cubic Ag3 S4 Ta1 (space group P-43m), electrons / HSE06+SOC / thermopower at 900 K for a doping level of 1e+18 cm⁻³: -709 μV K⁻¹ / thermopower at 900 K for a doping level of 1e+19 cm⁻³: -511 μV K⁻¹ / thermopower at 900 K for a doping level of 1e+20 cm⁻³: -317 μV K⁻¹ / thermopower at 900 K for a doping level of 1e+21 cm⁻³: -136 μV K⁻¹
monoclinic Cl2 O5 Sb4 (space group P21/c), electrons / HSE06+SOC / thermopower at 900 K for a doping level of 1e+18 cm⁻³: -694 μV K⁻¹ / thermopower at 900 K for a doping level of 1e+19 cm⁻³: -496 μV K⁻¹ / thermopower at 900 K for a doping level of 1e+20 cm⁻³: -302 μV K⁻¹ / thermopower at 900 K for a doping level of 1e+21 cm⁻³: -135 μV K⁻¹
LaAsS (space group Pnma), holes / r²SCAN+SOC (remark: The undoped crystal's own electrons and holes change the coefficient by 10 μV/K or more up to 10¹⁸ per cm³ at 300 K, up to 10¹⁹ at 600 K and up to 10²⁰ at 900 K, and the second set's often at heavier doping and lower temperature too. Those values, of which some even have their sign reversed, hang on the gap, and on giving electrons and holes the same relaxation time. r2SCAN usually makes a gap too narrow. HSE06 gives these bands a gap of 0.11 eV) / thermopower at 900 K for a doping level of 1e+18 cm⁻³: -51 μV K⁻¹ / thermopower at 900 K for a doping level of 1e+19 cm⁻³: -22 μV K⁻¹ / thermopower at 900 K for a doping level of 1e+20 cm⁻³: 95 μV K⁻¹ / thermopower at 900 K for a doping level of 1e+21 cm⁻³: 71 μV K⁻¹
tetragonal Hg2 Mg3 Se5 (space group I-4m2), holes / HSE06+SOC / thermopower at 900 K for a doping level of 1e+18 cm⁻³: 681 μV K⁻¹ / thermopower at 900 K for a doping level of 1e+19 cm⁻³: 484 μV K⁻¹ / thermopower at 900 K for a doping level of 1e+20 cm⁻³: 288 μV K⁻¹ / thermopower at 900 K for a doping level of 1e+21 cm⁻³: 107 μV K⁻¹
half-Heusler HoNiBi, holes / r²SCAN+SOC (remark: The undoped crystal's own electrons and holes change the coefficient by 10 μV/K or more up to 10¹⁸ per cm³ at 300 K, up to 10¹⁹ at 600 K and up to 10²⁰ at 900 K, and the second set's often at heavier doping and lower temperature too. Those values, of which some even have their sign reversed, hang on the gap, and on giving electrons and holes the same relaxation time. In the DFT code and without spin-orbit coupling, HSE06 gives these bands a gap of 0.30 eV) / thermopower at 900 K for a doping level of 1e+18 cm⁻³: -13 μV K⁻¹ / thermopower at 900 K for a doping level of 1e+19 cm⁻³: 17 μV K⁻¹ / thermopower at 900 K for a doping level of 1e+20 cm⁻³: 155 μV K⁻¹ / thermopower at 900 K for a doping level of 1e+21 cm⁻³: 81 μV K⁻¹
rhombohedral O24 P6 Sb1 Ta3 (space group R3), electrons / r²SCAN+SOC (remark: The electrons are so heavy that they may hop rather than move in bands, which the calculation assumes) / thermopower at 900 K for a doping level of 1e+18 cm⁻³: -776 μV K⁻¹ / thermopower at 900 K for a doping level of 1e+19 cm⁻³: -577 μV K⁻¹ / thermopower at 900 K for a doping level of 1e+20 cm⁻³: -378 μV K⁻¹ / thermopower at 900 K for a doping level of 1e+21 cm⁻³: -175 μV K⁻¹
monoclinic O3 Sn1 Ti1 (space group P21/m), electrons / HSE06+SOC / thermopower at 900 K for a doping level of 1e+18 cm⁻³: -848 μV K⁻¹ / thermopower at 900 K for a doping level of 1e+19 cm⁻³: -650 μV K⁻¹ / thermopower at 900 K for a doping level of 1e+20 cm⁻³: -452 μV K⁻¹ / thermopower at 900 K for a doping level of 1e+21 cm⁻³: -255 μV K⁻¹
K4BeP2 (space group R-3m), holes / r²SCAN+SOC / thermopower at 900 K for a doping level of 1e+18 cm⁻³: 825 μV K⁻¹ / thermopower at 900 K for a doping level of 1e+19 cm⁻³: 631 μV K⁻¹ / thermopower at 900 K for a doping level of 1e+20 cm⁻³: 433 μV K⁻¹ / thermopower at 900 K for a doping level of 1e+21 cm⁻³: 231 μV K⁻¹